Within MACE-MPA-0 (machine-learned potential), the Cr-Co compound Cr3Co7 [C2/m] is found to have a bulk elastic modulus of 201 GPa.
Within r2SCAN meta-GGA, Rb2AgP [Cmcm] is found to have a bulk elastic modulus of 22 GPa.
Within r2SCAN meta-GGA, the Fe-Ir compound FeIr8 [I4/mmm] is found to have a bulk elastic modulus of 342 GPa.
V7Cu [Im-3m] was studied in BEEF-vdW, where its bulk elastic modulus equals 179 GPa.